DFT results

formula	case	theory	remark	mean N-Rh ICOHP (added N bonded to 3 Rh, in an hcp hollow) [eV]	mean N-Rh bond order ICOBI (added N bonded to 3 Rh, in an hcp hollow)
Rh(111) slab, initially bare, with N surface coverage of 1.3 atoms per square nanometre	0.75 nm² cell	r²SCAN+rVV10	from a provisional projection; its electronic state is in doubt; r2SCAN+rVV10's magnetism here may be an artefact	-5.04	0.77